Computed values

DFT (PBEsol) run on CdCaCl₄, two-dimensional structure, on the lattice of CaZnCl4 finished: mean NN distance = 2.631 Å, thickness t measured between outermost atomic centres = 3.044 Å, average of the 6 shortest interatomic distances from the Cd site = 2.621 Å
DFT (PBEsol) run on InCuNi in #156 finished: lattice parameter a = 4.269 Å, unit-cell parameter c = 10.60 Å, calculated density = 9.416 g/cm3, mean NN distance = 2.555 Å, shortest Cu nearest-neighbour distance = 2.578 Å, longest Cu bond length in the first coordination shell = 3.104 Å
SevenNet-l3i5 (machine-learned potential) run on Al₂Hf₅C₃ in #166 finished: lowest q = 0 optical phonon frequency ν_opt (minus sign if imaginary) = 37.68 cm-1
DFT (PBE) run on LaYAl2O6 in R32, -0.8% uniaxial strain along [0001] finished: E_strain = 0.740 meV per atom, σ_uniaxial (tensile > 0) = -2.652 GPa
DFT (PBEsol) run on ordered Cd₀.₅Zn₀.₅Te in #156 (remark: doubtful) finished: direction-averaged optical dielectric constant = 9.359, static refractive index n(0) averaged over directions = 3.059
SCAN run on MgFe2O4 in I41/amd finished: computed Eg^dir = 0.925 eV
DFT (PBEsol) run on VO₂ in #14, on the lattice of HfO2 finished: magnetic moment per atom = 0.33 μB/atom
HSE06+D3(BJ)-ATM run on CuAuCsCl₃ in #40 finished: computed Eg^dir = 2.402 eV